Ni3Si in Pm-3m
functional: DFT-r2SCAN
remark: doubtful
mean density of states in a window of roughly ±0.2 eV centred on E_F: 0.421 states/eV per atom

trigonal W2MoCrN4 in P-3m1, -2% axial strain in the [0001] direction
functional: DFT-PBEsol
remark: doubtful: the average over energy may be far from the value at the Fermi level itself, and can even change the other way
mean density of states in a window of roughly ±0.2 eV centred on E_F: 0.451 states/eV per atom

CrFe2Ni in P4mm
functional: DFT-PBEsol
mean density of states in a window of roughly ±0.2 eV centred on E_F: 0.889 states/eV per atom
mean Fermi velocity ⟨v_F⟩: 3.137 10⁵ m/s
spin polarisation of the electronic states near the Fermi level: -6.87 %
largest on-site spin moment: 2.345 μB

rhombohedral GaAlNAs in R3m, ε_biax = +0.75% in the (0001) plane
functional: DFT-r2SCAN
mean density of states in a window of roughly ±0.2 eV centred on E_F: 0.111 states/eV per atom
E_strained − E_unstrained: 1.098 meV/atom
⟨σ_∥⟩ (tension positive): 1.427 GPa

rhombohedral WZrC2 in R-3m, using the WTiC2 cell parameters
functional: DFT (LDA)
mean density of states in a window of roughly ±0.2 eV centred on E_F: 0.251 states/eV per atom
mean Fermi velocity ⟨v_F⟩: 6.872 10⁵ m/s

tetragonal HfWN2 in P4/mmm
functional: rSCAN
mean density of states in a window of roughly ±0.2 eV centred on E_F: 0.536 states/eV per atom
mean Fermi velocity ⟨v_F⟩: 6.166 10⁵ m/s

hexagonal Y3In2Ga3 in P-6m2
functional: DFT (LDA)
mean density of states in a window of roughly ±0.2 eV centred on E_F: 0.882 states/eV per atom

monoclinic ordered Hf0.5Zr0.5N in C2/m, -3% axial strain in the [001] direction
functional: DFT-PBE
mean density of states in a window of roughly ±0.2 eV centred on E_F: 0.271 states/eV per atom
E_strained − E_unstrained: 15.27 meV/atom
longitudinal stress in uniaxial tension (+) or compression (−): -13.62 GPa

hexagonal TiMoSe2Te2 in P-6m2
functional: vdW-DF
mean density of states in a window of roughly ±0.2 eV centred on E_F: 0.468 states/eV per atom

orthorhombic ordered TiSi0.5Ge0.5 in Pmmm, under +2.25% shear between [001] and [010]
functional: DFT (LDA)
mean density of states in a window of roughly ±0.2 eV centred on E_F: 0.551 states/eV per atom
E_strained − E_unstrained: -0.790 meV/atom
shearing stress (τ): -0.617 GPa

Ti2IrPtSi4 in Pm
functional: DFT-PBEsol
mean density of states in a window of roughly ±0.2 eV centred on E_F: 0.449 states/eV per atom

tetragonal Sb2S2Te in I4/mmm, using the In2S2Te cell parameters
functional: LAK
remark: doubtful
mean density of states in a window of roughly ±0.2 eV centred on E_F: 0.151 states/eV per atom

orthorhombic Al2B2N3Sb in Amm2
functional: r²SCAN+rVV10
mean density of states in a window of roughly ±0.2 eV centred on E_F: 0.160 states/eV per atom

orthorhombic ordered Ta0.2Nb0.8N in Amm2, +2.25% biaxial (001) strain at constant perpendicular cell length
functional: DFT-PBEsol
mean density of states in a window of roughly ±0.2 eV centred on E_F: 0.089 states/eV per atom
E_strained − E_unstrained: 27.20 meV/atom
⟨σ_∥⟩ (tension positive): 17.61 GPa

rhombohedral ordered Ge0.125Si0.875 in R3
functional: TPSS
mean density of states in a window of roughly ±0.2 eV centred on E_F: 0.098 states/eV per atom

trigonal CrNiSe2 in P-3m1, +0.8% axial strain in the [1-100] direction
functional: WC
mean density of states in a window of roughly ±0.2 eV centred on E_F: 0.604 states/eV per atom
spin polarisation of the electronic states near the Fermi level: 53.29 %
largest on-site spin moment: 2.820 μB

WMoO5 in Amm2, +3.6% biaxial strain in the (001) plane, other dimensions held
functional: DFT (LDA)
mean density of states in a window of roughly ±0.2 eV centred on E_F: 0.377 states/eV per atom
E_strained − E_unstrained: 62.22 meV/atom
⟨σ_∥⟩ (tension positive): 19.52 GPa

trigonal Ti2W3CN4 in P3m1, ε_biax = -1% in the (0001) plane
functional: revPBE
mean density of states in a window of roughly ±0.2 eV centred on E_F: 0.386 states/eV per atom

orthorhombic ScSbSe3 in Immm, pressure: 4 GPa
functional: DFT (LDA)
mean density of states in a window of roughly ±0.2 eV centred on E_F: 0.426 states/eV per atom

hexagonal TaMoN2 in P-6m2
functional: DFT-PBEsol
mean density of states in a window of roughly ±0.2 eV centred on E_F: 0.457 states/eV per atom
mean Fermi velocity ⟨v_F⟩: 4.778 10⁵ m/s

Ge2ScGaTe5 in P3m1
functional: DFT-PBEsol
mean density of states in a window of roughly ±0.2 eV centred on E_F: 0.399 states/eV per atom

delta-WN in P-6m2, -0.8% axial strain in the [1-100] direction
functional: DFT-PBE
mean density of states in a window of roughly ±0.2 eV centred on E_F: 0.522 states/eV per atom
mean Fermi velocity ⟨v_F⟩: 6.961 10⁵ m/s
E_strained − E_unstrained: 1.035 meV/atom
longitudinal stress in uniaxial tension (+) or compression (−): -4.081 GPa

tetragonal PtPd3CuAl3 in P4mm, -3.6% biaxial (100) strain at constant perpendicular cell length
functional: DFT-PBE
mean density of states in a window of roughly ±0.2 eV centred on E_F: 0.330 states/eV per atom
⟨σ_∥⟩ (tension positive): -14.33 GPa

cubic PtGe in F-43m
functional: MS2
mean density of states in a window of roughly ±0.2 eV centred on E_F: 0.436 states/eV per atom
mean Fermi velocity ⟨v_F⟩: 9.218 10⁵ m/s